Simulation summary

Within harmonic transition-state theory on r²SCAN+rVV10//rev-vdW-DF2, *HCN → *CN + *H on Ni$_2$Al$_3$(10$\bar{1}$1) (Al-terminated) (remark: the same calculation in rev-vdW-DF2 missed its lab check on barriers) is found to have a log10 of the forward rate constant in s⁻¹ (200 °C) of -0.4, a log10 of the forward rate constant in s⁻¹ (300 °C) of 2.0, a log10 of the forward rate constant in s⁻¹ (400 °C) of 3.8, a log10 of the backward rate constant in s⁻¹ (300 °C, per site at unit coverages) of 5.4 and a log10 of the reaction probability per collision from the gas (300 °C) of 0.0.
Within HSE06, Nb on Hf's site next to interstitial F in monoclinic HfO2 in P21/c (charge -1, spin 1/2, about C1 symmetry, nucleus: Nb with 7 O at 2.02 to 2.35 Å and 1 F at 2.50 Å, part of the defect and with the most spin) (remark: transition-metal guests' couplings missed their lab check; much of the isotropic part may be the PAW potential's error; the PAW potential put a test molecule's isotropic part far off; the orbital term is left out, and may be large) is found to have an isotropic ⁹³Nb hyperfine coupling a of -296 MHz.
Within HSE06 on r²SCAN geometries, an O atom (bonded to 2 In and 2 Zn; 2.52 Å from the defect) at an O vacancy holding two H (charge 0; as two H on metals; the missing O was bonded to 3 In and 1 Zn; nearest metals In at 2.0 Å, Zn at 2.3 Å, In at 2.5 Å, In at 2.5 Å and Zn at 2.6 Å) in amorphous mixed oxide of indium, gallium and zinc in the atomic proportions 2:1:3 (remark: such values missed their lab check; a learned potential made the glass) is found to have a quadrupole coupling C_Q of ¹⁷O of -2.18 MHz.
Within r²SCAN-D4//ωB97X-D3(BJ), the gas-phase formation of Ga(CH$_3$)(OH)$_2$ and CH$_4$ from Ga(CH$_3$)$_2$(OH) and H$_2$O by protonolysis is found to have a reaction enthalpy at 298 K of -80.9 kJ/mol.
Within LAK ΔSCF on r²SCAN geometries, an O atom (neighbours Ga at 1.83 Å (which has 4 O), Ga at 1.88 Å (4 O), Zn at 2.06 Å (4 O); 2.06 Å from the defect) at an O vacancy (charge +2; the missing O was bonded to 3 Ga; nearest metals Ga at 2.1 Å, Ga at 2.1 Å, Ga at 2.6 Å, Ga at 2.8 Å and Zn at 2.9 Å) in amorphous Ga-Zn oxide (Ga:Zn = 2:1) (remark: not checked against measurements; a learned potential made the glass; without the cell's charged background, about 0.2 eV higher per unit of positive charge) is found to have a core-level O 1s binding-energy shift (relative to its element's mean in the defect-free film) of 0.38 eV.
Within rev-vdW-DF2, the band of the O-H stretch of weakly hydrogen-bonded OH bonded to Si (the lower in wavenumber of 2 such; one mode per cell) at the reacting site after the step O-SiMe3* + [AlMe2(OiPr)]2 → O-Al2Me3(OiPr)2* + SiMe4 (earlier: SiMe3(NMe2) binds at O-H and loses NMe2 as HNMe2) on α-cristobalite SiO2(101) with 4.9 single silanols per nm² (1.6 nm² cell) (remark: the product may have lower forms) is found to have a mean length of the stretching bonds of 0.977 Å.
gaseous SiBr(NMe2)3 (name: bromotris(dimethylamino)silane) was studied in binary-encounter-Bethe (BEB) theory on G0W0 levels//ωB97X-D3(BJ) (remark: not checked against measurements), where its total electron-impact ionization cross section at 70 eV equals 33.3 Å², its total electron-impact ionization cross section at 100 eV equals 32.1 Å², its total electron-impact ionization cross section at 200 eV equals 25.1 Å², its total electron-impact ionization cross section at 500 eV equals 14.5 Å² and its total electron-impact ionization cross section at 1000 eV equals 8.74 Å².
Mo((CH3)3CN)2(N(CH3)2)2 adsorbed on Si-terminated tetragonal MoSi2(112) precovered with 2.4 N(CH3)2 per nm² (cell cross-section 1.65 nm^2) was studied in rev-vdW-DF2 (remark: this method missed its lab check on clean surfaces), where its adsorption energy (negative if bound) equals -2.18 eV.
the aqueous cleavage of the Si-N bond of Si(OH)3-N(CH3)SiH3 (a cluster model of SiCN) by HF (3 further explicit waters, etchant at 1 mol/L, associative path) was studied in ωB97M-V/SMD//B3LYP-D4 (remark: this method missed its lab check; the change with temperature is unreliable; ωB97M-V's Si-N barriers are far below those from measured etch rates), where its Gibbs energy barrier at 80 °C (largest rise from the reactants or any minimum reached first) equals 47.1 kJ/mol and its log10 of the Eyring rate per bond in s⁻¹ (80 °C, 1 mol/L of etchant) equals 5.9.
Within ωB97M-V/C-PCM//B3LYP-D4 with no outer waters and a literature proton hydration energy, the aqueous equilibrium [Bi(HSO4)(H2O)7]²⁺ ⇌ [Bi(SO4)(H2O)6]⁺ + H2O + H⁺ (ligand, in any protonation state: sulfate) (remark: the same calculation in ωB97M-V/SMD missed its lab check) is found to have a pKa at 25 °C of -9.8.
initially bare Rh(111), after adsorbing 5.4 I per nm² (0.75 nm² cell) was studied in r²SCAN+rVV10 (remark: r2SCAN+rVV10's magnetism here may be an artefact), where its mean Bader charge before the modification (surface Rh bonded to 1 I of the added atoms) equals -0.05 e, its mean Bader charge after the modification (surface Rh bonded to 1 I of the added atoms) equals 0.01 e, its mean length of the intact back bonds to Rh before the modification (surface Rh bonded to 1 I of the added atoms) equals 2.668 Å and its mean length of the intact back bonds to Rh after the modification (surface Rh bonded to 1 I of the added atoms) equals 2.670 Å.
diffusion of the interstitial B along the Σ11 (113)[1-10] symmetric tilt grain boundary in fluorite CoSi2 was studied in RPBE (remark: not checked against measurements), where its migration barrier (along [1-10]) equals 1.37 eV.